compound  space group  system  functional  volume [Å³ per atom]
PbRuTeO$_{6}$  P312  under biaxial strain of -2% in the (0001) plane  r²SCAN  14.0